We ran r2SCAN+rVV10 on SmBi3S6 (0 0 1) (P21/m) and found that its γ_surf is 0.43 J/m2.
When Sr2Zn2Al (Immm) is calculated with r²SCAN, the ρ is 4.18 g/cc, the energy above the convex hull of competing phases is -6 meV/atom, the cohesive energy (E_coh) is 2.28 eV atom⁻¹ and the N(E_F) is 0.59 per eV per atom.
We ran r²SCAN on Ra3Al3N5 (2 0 -1) (C2/c) and found that its γ_surf is 0.86 J/m2.
When Gd2RhAl6Si4 (R-3m) is calculated with r²SCAN (remark: the magnetic order is undecided), the maximum magnetic moment on an individual atom is 7.07 μ_B, the magnetization is 0.66 T, the abs((N_↑ − N_↓)/(N_↑ + N_↓)) at E_F is 14 % and the energy of the lowest non-ferromagnetic order relative to the ferromagnetic state is 2 meV per magnetic atom.
When BiPdSbO6 (P312) is calculated with Boltzmann equation in r2SCAN, the coherence fraction κ_C/(κ_P + κ_C) at 300 K from r2SCAN BTE calculations is 2.86 %, the lattice thermal conductivity anisotropy ratio κ_max/κ_min at 300 K (BTE, r2SCAN) is 1.31, the lattice thermal conductivity along the least conductive direction at 300 K (BTE, r2SCAN) is 5.86 W/m-K, the mean relative spectral width of the phonon modes at 300 K from Boltzmann transport theory at the r²SCAN level is 1.00 % and the average lattice thermal conductivity at 300 K from the Boltzmann transport equation with r2SCAN is 7.07 W/m-K.
We ran HSEsol on HgTeO4 (P2/c) (remark: without LO-TO splitting) and found that its highest optical phonon frequency at Γ is 813 1/cm.
When CaCoRuO5 (P-1) is calculated with r²SCAN, the calculated band gap is 0.34 eV.
We ran r2SCAN+U on Ni2InSbO6 (R3) and found that its calculated band gap is 2.02 eV.
We ran HSE06 on Sr9Sn3N2 (P-3m1) and found that its net spin moment is 0.07 Bohr magnetons per atom.
When Ba5Ga6O14 (P21/c) is calculated with r²SCAN, the net spin moment is 0.00 Bohr magnetons per atom.
We ran r2SCAN+rVV10 on CaMgSn2As4 (I-4) and found that its net spin moment is 0.00 Bohr magnetons per atom.
When MoCr2 (Fd-3m) is calculated with r2SCAN+rVV10, the transport spin polarization (negative if minority spins dominate) is 0.00 %, the RMS Fermi velocity v_F,rms is 2.12 10⁵ m/s, the minimum directional plasma frequency is 3.45 eV, the product of bulk resistivity and electron mean free path is 9.9 10⁻¹⁶ Ω m², the ρ_0λ along the optimal transport axis is 9.9 10⁻¹⁶ Ω m² and the resistivity times electron mean free path along the axis where the product is largest is 9.9 10⁻¹⁶ Ω m².